Computed values

When a (10-10) slab of hexagonal Hf3As2S3 (P-62m, No. 189) (slab thickness = 6.2 Å) is calculated with DFT-PBE, the avg. NN distance r_NN is 2.450 Å, the distance between the top and bottom atomic planes of the slab is 4.491 Å and the minimum distance between any two atoms is 2.261 Å.

When a (110) slab of tetragonal AgNiAl (I4mm, No. 107) (slab thickness = 4.2 Å) is calculated with DFT-PBE, the avg. NN distance r_NN is 2.457 Å, the distance between the top and bottom atomic planes of the slab is 2.373 Å and the minimum distance between any two atoms is 2.346 Å.

We ran DFT-r2SCAN on a (100) slab of tetragonal ZrOSe (P4/nmm, No. 129) (slab thickness = 7.3 Å) and found that its avg. NN distance r_NN is 2.338 Å, its distance between the top and bottom atomic planes of the slab is 6.655 Å and its minimum distance between any two atoms is 2.027 Å.

We ran DFT-PBEsol on a (010) slab of orthorhombic Mg3Cd2O5 (Immm, No. 71) (slab thickness = 8.9 Å) and found that its avg. NN distance r_NN is 2.152 Å, its distance between the top and bottom atomic planes of the slab is 6.861 Å and its minimum distance between any two atoms is 2.083 Å.

We ran DFT-PBEsol on the (11-20) surface of Ga2AsSb (R3m) (4.2 Å film) and found that its avg. NN distance r_NN is 2.478 Å, its distance between the top and bottom atomic planes of the slab is 2.917 Å and its minimum distance between any two atoms is 2.398 Å.

We ran DFT-PBE on a (010) slab of monoclinic Ga5AlAs6 (Cm, No. 8) (slab thickness = 18.3 Å) and found that its avg. NN distance r_NN is 2.483 Å, its distance between the top and bottom atomic planes of the slab is 16.78 Å and its minimum distance between any two atoms is 2.463 Å.

When a (111) slab of Al (aluminum) (slab thickness = 7.0 Å) is calculated with DFT-PBE, the avg. NN distance r_NN is 2.853 Å, the distance between the top and bottom atomic planes of the slab is 4.655 Å and the minimum distance between any two atoms is 2.853 Å.

We ran PBE+D3(BJ) on an ultrathin sheet of delta-CdI2O6 (thickness of 2 layers) and found that its avg. NN distance r_NN is 1.899 Å, its vertical distance between the top and bottom atoms is 16.15 Å and its mean interlayer distance is 8.664 Å.

We ran DFT-PBEsol on a (010) slab of orthorhombic Ta3CN2 (Amm2, No. 38) (slab thickness = 18.3 Å) and found that its avg. NN distance r_NN is 2.065 Å, its distance between the top and bottom atomic planes of the slab is 17.35 Å and its minimum distance between any two atoms is 1.979 Å.

When a (110) slab of tetragonal RuNiSi2 (P4/mmm, No. 123) (slab thickness = 4.1 Å) is calculated with DFT-PBEsol, the avg. NN distance r_NN is 2.400 Å, the distance between the top and bottom atomic planes of the slab is 2.074 Å and the minimum distance between any two atoms is 2.380 Å.

We ran DFT-PBE on a (100) slab of orthorhombic InB2Sb3 (Imm2, No. 44) (slab thickness = 5.9 Å) and found that its avg. NN distance r_NN is 2.383 Å, its distance between the top and bottom atomic planes of the slab is 4.915 Å and its minimum distance between any two atoms is 2.261 Å.

We ran DFT-PBE on a (100) slab of monoclinic CdSiO3 (cadmium metasilicate) (C2/m, No. 12) (slab thickness = 20.2 Å) and found that its avg. NN distance r_NN is 1.760 Å, its distance between the top and bottom atomic planes of the slab is 19.93 Å and its minimum distance between any two atoms is 1.608 Å.

When a (100) slab of rutile-type zirconium dioxide (slab thickness = 12.3 Å) is calculated with DFT-PBE, the avg. NN distance r_NN is 2.044 Å, the distance between the top and bottom atomic planes of the slab is 11.81 Å and the minimum distance between any two atoms is 1.998 Å.

We ran DFT-r2SCAN on the (100) surface of ZrTiO4 (Pmma) (5.8 Å film) and found that its avg. NN distance r_NN is 1.921 Å, its distance between the top and bottom atomic planes of the slab is 4.968 Å and its minimum distance between any two atoms is 1.796 Å.

We ran DFT-PBEsol on a (110) slab of monoclinic InTe (indium monotelluride) (C2/m, No. 12) (slab thickness = 8.3 Å) and found that its avg. NN distance r_NN is 2.903 Å, its distance between the top and bottom atomic planes of the slab is 7.519 Å and its minimum distance between any two atoms is 2.888 Å.

When an ultrathin sheet of monoclinic Bi2Sb2SeTe5 (C2/m, No. 12) (1L) is calculated with r2SCAN+D3(BJ), the avg. NN distance r_NN is 3.021 Å, the vertical distance between the top and bottom atoms is 7.494 Å, the unit cell dimension a is 4.276 Å and the b is 7.410 Å.

We ran DFT-PBEsol on the (010) surface of PtPdGeSi (P21/m) (7.2 Å film) and found that its avg. NN distance r_NN is 2.394 Å, its distance between the top and bottom atomic planes of the slab is 5.583 Å and its minimum distance between any two atoms is 2.338 Å.

When an ultrathin sheet of 1T-Sc2CCl2 (thickness of 2 layers) is calculated with r2SCAN+rVV10, the avg. NN distance r_NN is 2.431 Å, the vertical distance between the top and bottom atoms is 14.65 Å and the mean interlayer distance is 8.875 Å.

When a (001) slab of orthorhombic WGeSi (Cmcm, No. 63) (slab thickness = 7.0 Å) is calculated with DFT-PBE, the avg. NN distance r_NN is 2.551 Å, the distance between the top and bottom atomic planes of the slab is 5.289 Å and the minimum distance between any two atoms is 2.503 Å.

When a (010) slab of monoclinic In2Al2N3P (Cm, No. 8) (slab thickness = 8.8 Å) is calculated with DFT-PBEsol, the avg. NN distance r_NN is 1.979 Å, the distance between the top and bottom atomic planes of the slab is 8.082 Å and the minimum distance between any two atoms is 1.791 Å.

We ran PBE+D3(BJ) on a sheet of Pd3P2S8 (P-3m1) (3 layers) and found that its avg. NN distance r_NN is 2.118 Å, its vertical distance between the top and bottom atoms is 23.39 Å and its mean interlayer distance is 7.308 Å.

When the (100) surface of MoGeSi (I4mm) (6.6 Å film) is calculated with DFT-PBE, the avg. NN distance r_NN is 2.579 Å, the distance between the top and bottom atomic planes of the slab is 5.095 Å and the minimum distance between any two atoms is 2.531 Å.

When the (001) surface of TiMo2Si6 (C222) (19.5 Å film) is calculated with DFT-PBE, the avg. NN distance r_NN is 2.519 Å, the distance between the top and bottom atomic planes of the slab is 17.46 Å and the minimum distance between any two atoms is 2.445 Å.

When a (001) slab of monoclinic SrLaI4 (C2/c, No. 15) (slab thickness = 6.2 Å) is calculated with DFT-PBE, the avg. NN distance r_NN is 3.244 Å, the distance between the top and bottom atomic planes of the slab is 4.464 Å and the minimum distance between any two atoms is 3.219 Å.